DFT results

Task: estimate the r2SCAN+rVV10 result for (0001)-oriented AlN with NH₂ (θ = 0.75) and NH₃ (θ = 0.25) preadsorbed on separate top Al atoms, plus HCl adsorbed at an areal density of 8.0 × 10¹⁴ cm⁻² (1.00 nm² surface cell) (remark: from a provisional projection; the polar slab has an unscreened field).
Answer: mean H-N ICOHP for added H bonded to 1 N -8.37 eV and avg. H-N bond order from ICOBI, added H on 1 N 0.77

Q: What does DFT (r2SCAN) give for Ti on Ga's site near the interface of amorphous Al2O3 on β-Ga2O3(-201) (2.3 Å inside β-phase Ga₂O₃ from interface #1) (remark: one site in one model)?
A: The (+1/0) charge transition level above the VBM of β-Ga₂O₃ is 3.01 eV.

Q: What does r2SCAN+rVV10 give for the band of the bend of SH bonded to Hf (mixed with the torsion of OH bonded to Si; one mode per cell) at the reacting site after the step O-HfBr3* + H2S → O-HfBr2(SH)* + HBr (earlier: HfBr4 binds at O-H and loses Br as HBr) on (101)-oriented alpha-cristobalite SiO₂ with 4.9 Q3 Si-OH surface sites per nm² (cell area 1.6 nm²) (remark: such values missed their lab check in r2SCAN+rVV10; the product may have lower forms)?
A: The harmonic frequency ω is 615 cm-1 and the harmonic band position after H → D exchange is 446 cm-1.

Task: estimate the DFT (r2SCAN) result for the O–O complex, with each O sitting off-centre in its own Ni vacancy, in orthorhombic NiSi (Pnma) (MnP type structure, 96-site supercell, 2.50 Å apart, on lattice sites 2.65 Å apart, sharing no host neighbours, each O beside 3 Si) (remark: not checked against measurements; may include binding to the vacancy beside O).
Answer: binding energy (positive for attraction) 1.659 eV

Task: estimate the HSE06 on r2SCAN geometries result for an O atom (bonded to 2 Ga and 1 Zn; 3.61 Å from the defect) at an O vacancy holding one H (charge +1; as H on metal; the missing O was bonded to 3 Ga and 1 Zn; nearest metals Ga at 1.8 Å, Ga at 2.0 Å, Ga at 2.4 Å, Zn at 2.6 Å and Ga at 3.6 Å) in amorphous oxide with a metal composition of In:Ga:Zn = 1:4:1 (remark: such values missed their lab check; a learned potential made the glass).
Answer: NQCC C_Q for ¹⁷O -4.66 MHz

Task: estimate the DFT (r2SCAN) result for a freestanding 0.62-nm-thick (110)-oriented thin film of cubic Al₂Sc (Fd3̄m) (5 atomic layers thick, Al-terminated top and bottom, current in the [11̄0] direction at 300 K) (remark: not checked against measurements; magnetic here, unlike the bulk, perhaps spuriously; functionals differ widely on its moments).
Answer: ballistic conductance per unit width at E − EF = -0.2 eV 4.47 G₀/nm, ballistic conductance per unit width at E − EF = -0.1 eV 4.69 G₀/nm, ballistic conductance per unit width at E − EF = +0.1 eV 4.03 G₀/nm and ballistic conductance per unit width at E − EF = +0.2 eV 3.42 G₀/nm

Q: What does HSE06 ΔSCF on r2SCAN geometries give for an In atom (neighbours O at 2.08, 2.13, 2.15, 2.18 and 2.21 Å; H at 1.89 Å; nearest metal Zn at 3.13 Å; 1.89 Å from the defect) at an O vacancy with one H 4.1 Å away (charge +1; as H on metal; the missing O was bonded to 4 In; the metals nearest to the vacant site are In at 2.2 Å, In at 2.3 Å, In at 2.5 Å, In at 2.7 Å and Zn at 2.9 Å) in amorphous indium zinc oxide with an atomic In:Zn ratio of 5:1 (remark: not checked against measurements; a learned potential made the glass; without the cell's charged background, about 0.2 eV higher per unit of positive charge)?
A: The ΔEB(In 3d) with respect to the pristine-film In average is -0.25 eV.

Task: estimate the r2SCAN+rVV10 result for isopropanol adsorbed on clean Ni(111) (adsorbed without dissociation, 1.20/nm²).
Answer: shortest O-Ni bond length between adsorbate and surface 2.09 Å and largest-magnitude change in C-O bond length on adsorption (signed) 0.030 Å

Task: estimate the DFT (r2SCAN) result for a Ga atom (bonded to 4 O at 1.83 to 1.88 Å) (the 2nd highest in coupling of 3 such) in amorphous indium gallium oxide with an atomic In:Ga ratio of 1:1 (defect-free, melt-quenched sample 8) (remark: such values missed their lab check; a learned potential made the glass).
Answer: ⁷¹Ga quadrupolar coupling constant C_Q 17.1 MHz and EFG asymmetry parameter η 0.32

Task: estimate the r2SCAN+rVV10 result for the reaction Zr* + 4 F* + 3 NH3(g) → Zr vacancy + ZrF(NH2)3(g) + 3 HF(g) at a top Zr atom (originally bonded to 6 F; already out on the surface, 6.4 Å from its lattice site) on fluorinated monoclinic ZrO2(-111), with 18.0 F per nm² (in a rebuilt form of the surface, 1.33 nm² cell) (remark: this method missed its lab check on which materials etch; the surface has many rebuilt forms, and lower ones may exist; the surface is metastable, as it has a lower form).
Answer: overall reaction energy per removed atom 6.41 eV

Task: estimate the DFT (r2SCAN) result for monoclinic (P21/c) ZrO₂ with N on 3.12% of the anion sites and F on 3.12% of the anion sites (variable-cell relaxation to zero stress, Zr₃₂O₆₀N₂F₂ supercell) (remark: not checked against measurements).
Answer: ΔE relative to the polar Pca2_1 phase -56.8 meV per formula unit

Q: What does DFT (r2SCAN) give for a zinc–carbon defect pair (Zn_Si–Cᵢ) in Si (μ_tot(q = 0) = 0 μB, μ_tot(q = -1) = 1 μB, q = -1 in a metastable atomic configuration) (remark: it has rearranged away from the named sites; the same atoms are lower as another defect; one charge would lose its carrier to a band; other motions may carry the capture; such barriers missed their lab check, and real ones can be far lower)?
A: The ΔEb for h⁺ capture (Marcus), initial charge state -1 is 2.02 eV.